First-principles data

LaTiSbS6 [Pmc21] by r2SCAN+rVV10 → ΔHf -1.22 eV atom⁻¹